Computed values

Compound, System, Functional, Remark, Backward barrier from the surface-bound products [eV]
"hydroxylated α-cristobalite SiO2(101) (4.9 OH/nm², single silanols)", "etch step (*O)3Si(CH3) + Cl(g) → (*O)3Si(CH2•) + HCl(g) (Cl• taking H), A_cell = 1.63 nm²", HSE06-D3(BJ)//r²SCAN+rVV10 with a CCSD(T) cluster correction, this method missed its lab check on barriers; semilocal DFT tends to lower or remove radicals' barriers; the product is barely a minimum, 0.15